First-principles data

carbon diselenide [P42/mnm, #136], at 1.5 GPa by DFT-LDA (remark: without LO-TO splitting) → top optical phonon 1299 cm⁻¹
tungsten(IV) sulfide, free-standing 2D crystal, -1% biaxial strain in its plane by WC → ionization potential 5.6 eV
KBa2O6Br [R-3], on the lattice of KBa2O6I by r2SCAN50 → calculated band gap 6.8 eV
MoMnFeGa [F-43m, #216] by vdW-DF-C09 → bulk modulus 261 GPa
FeCo3Pd [P-1, #2], +1% uniaxial strain along [010] by EAM (force field) → energy relative to the unstrained cell 0.423 meV/atom, uniaxial stress, positive in tension 1.180 GPa
rhombohedral dysprosium oxide fluoride by GGA-PBEsol → lattice constant a 3.786 Å, lattice constant c 18.90 Å, density 8.387 g/cm³, mean distance to the nearest neighbour 2.304 Å [expt.: a = 3.819, c = 19.04 Å (rhombohedral, hexagonal axes); DyOF (phase not stated): density = 8.18 g/cm³]
ZrNb2Si3Ge3 [C2, #5] by SOGGA11 → density of states within about 0.2 eV of the Fermi level 0.251 states/eV per atom
La3AsS3 [P21/m, #11] by MACE-MPA-0+D3(BJ) (machine-learned potential) → volume 28 Å³ per atom
LaSH [P-6m2], at 9 GPa by HSE06 hybrid DFT → mean electron mass 0.32 electron masses
EuNi2In2 [C2/m, #12] by GGA-PBEsol → energy of formation -0.3 eV per atom
MgCdZn2O4 [Pm] by MACE-MPA-0 (machine-learned potential) → shear modulus (Hill average) 31.88 GPa, Young's modulus (Hill average) 87.01 GPa, Poisson's ratio (Hill average) 0.365, longitudinal speed of sound in a polycrystal 5.397 km/s, transverse speed of sound in a polycrystal 2.490 km/s, elastic Debye temperature 351.8 K
MnAuCu [I4mm, #107] by GGA-PBEsol → volume 14 Å³ per atom